Calculated properties

* 3C-SiC (F-43m), Na on C's site, charge +2, 1 unpaired electron, Na relaxed off the site, no free-carrier scattering, 1e20 defects/cm³: HSE06 (partly with r2SCAN force constants) + T-matrix and Boltzmann transport (remark: the same calculation in r2SCAN missed its lab check on dopants that give free carriers; the defect's scattering is probably a little low; leaves out scattering by the defect's spin or reorientation; from a small supercell, whose images affect the defect strongly; rough, as an atom is too loosely held to be harmonic) lattice thermal conductivity (T = 300 K, boundary mean free path Λ_b = 20 nm) 27.9 W/(m K), lattice thermal conductivity (T = 300 K, boundary mean free path Λ_b = 100 nm) 56.6 W/(m K), lattice thermal conductivity (T = 300 K, boundary mean free path Λ_b = 1000 nm) 90.2 W/(m K)